With DFT-r2SCAN, we obtain for half-Heusler SnAuMg a mean density of states in a window of roughly ±0.2 eV centred on EF of 0.332 states/eV per atom and an average Fermi velocity of 10.44 10⁵ m/s.